Calculated properties

Compound; System; Method; Remark; Result
Ge(100)-(2×1), with one H on each dimer atom, after replacing 3.1 H per nm² by Br; reaction H(surface) + HBr(g) → Br(surface) + H2(g), 1.28 nm² cell; HSE06//r²SCAN+rVV10; r2SCAN+rVV10 missed its lab check on metals; "integral reaction energy at this coverage, averaged from zero coverage -0.66 eV; average ΔE of reaction over the coverage range from 1.6 per nm² to the present coverage -0.63 eV"
initially bare 4H-SiC(11-20), after adsorbing 7.5 O per nm²; reaction O(g) → O(surface), 1.07 nm² cell; r²SCAN+rVV10; "this method missed its lab check on metals; a rebuilt layer, which a real surface needn't reach"; integral reaction energy at this coverage, averaged from zero coverage -7.25 eV